Simulation summary

Q: What does LAK with a full core hole on r2SCAN geometries give for an O atom (of a hydroxyl; neighbours Ga at 1.88 Å (which has 4 O), In at 2.15 Å (5 O); H at 0.966 Å; 0.97 Å from the defect) at interstitial H (charge +1; as a hydroxyl; nearest metals Ga at 2.4 Å, In at 2.6 Å, Zn at 3.2 Å, Zn at 3.4 Å and Ga at 3.8 Å) in amorphous InGaZnO4 of low density (5.24 g/cm³) (remark: such values missed their lab check; a learned potential made the glass; the structure isn't a minimum in HSE06)?
A: The ΔE_onset (O K-edge XAS, relative to the same atom without the defect) is 1.79 eV and the O K-edge XAS centroid shift vs. the same atom in the defect-free structure is 1.10 eV.

Task: estimate the rev-vdW-DF2 result for C2 adsorbed on Al-terminated Al3Ti(110) (remark: this method missed its lab check).
Answer: formation energy referenced to gas-phase CH₄ and H₂ 3.57 eV

Q: What does RPBE on rescaled r2SCAN geometries give for the Cl interstitial (Clᵢ) in cubic Mo in No. 229 (most stable site, Cl taken from HCl with release of H2) (remark: not checked against measurements)?
A: The solution energy without ZPE correction is 7.18 eV and the solution energy including r2SCAN zero-point energy is 7.22 eV.

Q: What does LAK on r2SCAN geometries give for a Ga atom (bonded to 4 O at 1.84 to 1.93 Å) in amorphous Ga₂O₃ (a-Ga₂O₃) (defect-free, quenched sample 4) (remark: such values missed their lab check; a learned potential made the glass)?
A: The ⁷¹Ga quadrupolar coupling constant C_Q is -18.0 MHz.

Q: What does r2SCAN+rVV10 give for wurtzite ZnO with Sr on 16.7% of the cation sites (stress-free, one quasi-random Zn40Sr8O48 cell) (remark: not checked against measurements)?
A: The clamped static relative permittivity perpendicular to the c axis is 9.07 and the κ33 (static, fixed strain) is 10.20.

Q: What does r2SCAN with spin–orbit coupling give for orthorhombic Y₂Pt in No. 62 (r2SCAN structure, axes b < a < c)?
A: The Sharvin conductance per unit area through the (111) plane is 0.340 ×10¹⁵ S/m².

Task: estimate the RPA+rSE@PBEsol//r2SCAN+rVV10 result for H₂S adsorbate on a bare α-Al₂O₃(0001) slab (coverage 0.73 per nm², intact) (remark: at best metastable, as a reacted form is lower in r2SCAN+rVV10).
Answer: adsorption energy E_ads (negative = exothermic) -0.96 eV

Task: estimate the r2SCAN+rVV10 result for an isolated Mo atom adsorbed on W(110) covered by two pseudomorphic Nb overlayers (remark: the added element's arrangement is assumed).
Answer: nearest-neighbor Nb distance at the saddle point of the minimum-barrier hop 2.39 Å, saddle-point height over the outermost atom of the clean surface, lowest-energy hopping path 1.79 Å, Bader charge at the saddle point of the lowest-barrier hop -0.38 e and magnitude of the adatom's Hirshfeld magnetic moment (spin only) at the easiest hop's transition state 0.63 Bohr magnetons

Q: What does PBE0-D3(BJ)//ωB97X-D3(BJ) give for the gas-phase dissociation SiH3Me → SiH2Me + H (remark: not checked against measurements)?
A: The 0 K bond dissociation energy is 3.73 eV.

Q: What does scalar-relativistic r2SCAN give for the Ge–Hg pair (neutral atoms, isolated) (lowest electronic state found, head-on collision, by centre-of-mass energy) (remark: not checked against measurements)?
A: The turning-point distance for a collision energy of 1000 eV is 0.683 Å and the turning-point distance for a collision energy of 3000 eV is 0.504 Å.

Task: estimate the HISS result for near-interface Si dangling bond (back bonds: 2 Si, 1 O) in a HfO₂/SiO₂/Si(001) stack (0.5 Å into the Si from interface 4, the lower (001) face of Si against SiO2, total charge 0, reaction: Si-H + NH3 → Si-NH2 + H2) (remark: one path at one site in one model; not checked against measurements).
Answer: transition state (TS) energy with the non-interacting neutral passivated defect and NH₃ gas molecule as the reference 1.44 eV

Task: estimate the rev-vdW-DF2 result for TiNF₃* dissociation into TiF₃* and N* on the N/Ti-terminated TiN(100) surface (remark: the saddle has no imaginary mode on a rigid slab).
Answer: stretched Ti-N bond length in the TS geometry (bond breaking) 2.79 Å, net Bader charge of the adsorbate at the transition state -0.94 e and zero-point energy correction to the forward activation energy -0.03 eV

Task: estimate the r2SCAN with HSE06 band edges result for interstitial Cu in HfO2 in Pca21 (remark: a lower state may be missing; the carriers may be the host's own; a further charge may be stable).
Answer: lowest stable net charge -1 e

Q: What does GGA-PBEsol give for the band of the rock of NH2 bonded to Si (9 modes per cell) on β-Si₃N₄(0001) with surface densities of 6.0 nm⁻² for NH₂ and 6.0 nm⁻² for NH (1.5 nm² cell) (remark: not checked against measurements; rough, from few k-points)?
A: The in-plane IR intensity per cell (x + y) is 2600 km/mol.

Q: What does B2GP-PLYP-D3(BJ)//ωB97X-D3(BJ) give for the gas-phase dissociative electron attachment e⁻ + FeCpEt(CO) → FeEt(CO) + Cp⁻ (remark: not checked against measurements; a ground state's spin is unsure; spin-contaminated)?
A: The thermodynamic energy threshold E_thr at 0 K is 1.77 eV.

Task: estimate the DFT-LDA result for polar orthorhombic (Pca21) ZrO₂ with Sr on 3.12% of the cation sites and compensating vacancies on 1.56% of the O sites ((001) film at -1% biaxial strain, one quasi-random Zr31SrO63 cell, uniform polarization reversal through the tetragonal structure) (remark: the same calculation in r2SCAN+rVV10 missed its lab check; real films switch at far lower fields).
Answer: Ec,int from the path's maximum slope, forward direction 7.5 MV/cm and intrinsic coercive field for backward switching, from the steepest slope of the energy path 6.1 MV/cm

Q: What does RPBE give for B substituting for Si at the (011) twin boundary in MnP-type NiSi (one solute atom per 0.66 nm²) (remark: not checked against measurements)?
A: The lowest segregation energy, referenced to a substitutional site in bulk NiSi (negative values favour segregation) is -0.18 eV.

Task: estimate the r²SCAN result for cerium-doped HfO₂, monoclinic P21/c polymorph, 6.25% cation-site doping (clamped to the polar phase's (111) plane at 0% biaxial strain, in its own lowest orientation, one quasi-random Hf30Ce2O64 cell) (remark: not checked against measurements; the monoclinic phase is strongly distorted).
Answer: energy difference from the polar Pca2_1 film, E − E_film(Pca2_1) 24.2 meV per formula unit

Task: estimate the r2SCAN+rVV10 result for wurtzite Al0.75Sc0.25N with Gd on 12.5% of the cation sites (stress-free, one quasi-random Al30Sc12Gd6N48 cell).
Answer: average Born dynamical charge of Al transverse to the c axis 2.65 e, average Born effective charge of Al along the c axis 2.77 e, average Born dynamical charge of Gd transverse to the c axis 3.15 e, average Born effective charge of Gd along the c axis 3.43 e, average Born dynamical charge of Sc transverse to the c axis 3.04 e and average Born effective charge of Sc along the c axis 3.32 e

Q: What does r2SCAN+rVV10 give for Re on Mg(0001) in pseudomorphic registry?
A: The film strain from lattice mismatch, own HCP (0001) reference (+ = tensile, − = compressive) is 15.5 %.

Q: What does r2SCAN with semicore states give for a Ga atom (bonded to 5 O at 1.84 to 2.16 Å) in amorphous mixed oxide of indium, gallium and zinc in the atomic proportions 2:2:1 (defect-free, quenched sample 7) (remark: such values missed their lab check; a learned potential made the glass)?
A: The ⁷¹Ga quadrupolar coupling constant C_Q is 14.2 MHz.

Q: What does HSE06-D3(BJ)//r2SCAN+rVV10 give for the etch step Cl2(g) → Cl (on a further Si) + Cl (on a further Si), with the surface's Si-Si parted (the first reaction of Cl2 near the Si-Si back bond of (*Si)SiF3; once the site has reacted with 2 F2) on Si(100)-(2×1):F with one F per dimer atom (1.18 nm² cell) (remark: its k-points omit Γ, so the gap may be too wide)?
A: The computed gap between the highest occupied and lowest unoccupied levels of the thin slab before reaction, including surface states is 2.08 eV, the energy of the highest occupied state of the initial slab, referenced to vacuum is -7.27 eV, the lowest unoccupied level of the slab relative to the vacuum level before reaction is -5.18 eV, the computed E_gap (thin slab, incl. surface states, TS) is 1.85 eV and the computed electronic gap of the thin slab model with surface-bound products, counting surface states is 2.14 eV.

Task: estimate the r2SCAN + transition-state theory with r2SCAN vibrations result for the Y adatom on the Y-terminated (010) surface of CrB-type YSi (ideal cut, lowest-energy termination) (remark: this method missed its lab check on pure metals' adatoms; uses lower magnetic states in which it wasn't relaxed; this ideal face wouldn't be stable in equilibrium).
Answer: log10 of the in-plane defect diffusivity perpendicular to [001] in cm²/s at 300 °C -13.2, log10 [δ_sD_s (cm³/s)] across [001], 100 °C, stoichiometric compound -59.3, log10 [δ_sD_s (cm³/s)] across [001], 300 °C, stoichiometric compound -41.7 and log10 [δ_sD_s (cm³/s)] across [001], 400 °C, stoichiometric compound -36.8

Q: What does harmonic transition-state theory on rev-vdW-DF2 give for the reaction Rh(acac)3* → Rh(CH3C(O)CHC(CH2)O)(acac)2* + H* on Rh(111) precovered with 1.3 acac per nm² (1.57 nm² cell, acac: acetylacetonate) (remark: this method missed its lab check on clean surfaces' barriers; may be too fast, as any rise to the separated fragments isn't counted)?
A: The base-10 logarithm of the forward reaction rate constant in s⁻¹ at 200 °C is 10.0, the base-10 logarithm of the forward reaction rate constant in s⁻¹ at 300 °C is 10.6 and the base-10 logarithm of the forward reaction rate constant in s⁻¹ at 400 °C is 10.9.